First-principles data

Formula & System & Theory & Remark & Result \\
\hline
amorphous oxide of Ga and Zn in the atomic ratio 2:1 & Ga atom (neighbours O at 1.82, 1.87 and 1.88 Å; H at 1.54 Å; nearest metal Ga at 2.72 Å; 1.54 Å from the defect) at an O vacancy with one H 3.5 Å away (charge -1; as H on metal; the missing O was bonded to 2 Ga and 1 Zn; the metals nearest to the vacant site are Ga at 1.3 Å, Ga at 1.8 Å, Zn at 2.1 Å, Ga at 3.2 Å and Ga at 3.5 Å) & HSE06 on r2SCAN geometries & such values missed their lab check; a learned potential made the glass; metals trap two of the electrons & C_Q (e²qQ/h) of ⁷¹Ga -26.7 MHz; EFG asymmetry parameter η 0.30 \\
amorphous In-Ga oxide (In:Ga = 1:1) & Ga atom (bonded to 5 O; 2.64 Å from the defect) at an O vacancy (charge 0; the missing O was bonded to 2 In and 2 Ga; nearest metals Ga at 1.3 Å, In at 1.9 Å, In at 2.2 Å, Ga at 2.6 Å and Ga at 3.6 Å) & DFT-r2SCAN & such values missed their lab check; a learned potential made the glass & C_Q (e²qQ/h) of ⁷¹Ga 22.5 MHz; EFG asymmetry parameter η 0.63 \\
amorphous In-Ga oxide (In:Ga = 1:2) & Ga atom (neighbours O at 1.80, 1.85 and 1.90 Å; H at 1.66 Å; nearest metal Ga at 3.07 Å; 1.66 Å from the defect) at an O vacancy holding one H (charge +1; as H on metal; the missing O was bonded to 1 In and 2 Ga; nearest metals Ga at 1.7 Å, In at 2.2 Å, Ga at 2.4 Å, In at 3.2 Å and Ga at 3.6 Å) & HSE06 on r2SCAN geometries & such values missed their lab check; a learned potential made the glass & C_Q (e²qQ/h) of ⁷¹Ga -19.4 MHz; EFG asymmetry parameter η 0.71 \\
amorphous Ga-Zn oxide (Ga:Zn = 5:1) & Ga atom (with a share of the trapped electrons; neighbours O at 1.93, 1.95 and 1.97 Å; nearest metal Zn at 2.60 Å; 1.29 Å from the defect) at an O vacancy (charge 0; the missing O was bonded to 2 Ga and 1 Zn; nearest metals Ga at 1.3 Å, Zn at 1.8 Å, Ga at 2.4 Å, Ga at 2.9 Å and Zn at 3.5 Å) & LAK on r2SCAN geometries & such values missed their lab check; a learned potential made the glass & C_Q (e²qQ/h) of ⁷¹Ga -30.5 MHz; EFG asymmetry parameter η 0.17 \\
amorphous Ga$_2$O$_3$ & Ga atom (bonded to 4 O; to 5 O without the defect; 2.28 Å from the defect) at an O vacancy (charge +2; the missing O was bonded to 3 Ga; nearest metals Ga at 1.4 Å, Ga at 2.0 Å, Ga at 2.3 Å, Ga at 2.7 Å and Ga at 3.3 Å) & HSE06 on r2SCAN geometries & such values missed their lab check; a learned potential made the glass & C_Q (e²qQ/h) of ⁷¹Ga -25.3 MHz \\
amorphous oxide with a metal composition of In:Ga:Zn = 1:4:1 & Ga atom (bonded to 5 O; 3.52 Å from the defect) at an O vacancy (charge +2; the missing O was bonded to 1 In, 2 Ga and 1 Zn; nearest metals Ga at 1.9 Å, Zn at 2.2 Å, In at 2.3 Å, Ga at 2.4 Å and Ga at 3.5 Å) & DFT-r2SCAN & such values missed their lab check; a learned potential made the glass; includes a lasting rearrangement of the glass & C_Q (e²qQ/h) of ⁷¹Ga 24.4 MHz; EFG asymmetry parameter η 0.49 \\
amorphous InGaZnO$_4$ & Ga atom (bonded to 4 O; 3.99 Å from the defect) at interstitial H (charge -1; as H on metal; nearest metals In at 1.8 Å, In at 2.2 Å, Zn at 2.4 Å, Ga at 3.1 Å and Ga at 3.3 Å) & HSE06 on r2SCAN geometries & such values missed their lab check; a learned potential made the glass; usually not the lowest form at this charge; includes a lasting rearrangement of the glass & C_Q (e²qQ/h) of ⁷¹Ga -18.6 MHz \\
amorphous oxide of In and Ga in the atomic ratio 1:5 & Ga atom (bonded to 4 O; 3.75 Å from the defect) at an O vacancy (charge 0; the missing O was bonded to 3 Ga; nearest metals Ga at 1.5 Å, Ga at 2.0 Å, Ga at 2.1 Å, In at 3.5 Å and Ga at 3.7 Å) & HSE06 on r2SCAN geometries & such values missed their lab check; a learned potential made the glass & C_Q (e²qQ/h) of ⁷¹Ga 25.9 MHz \\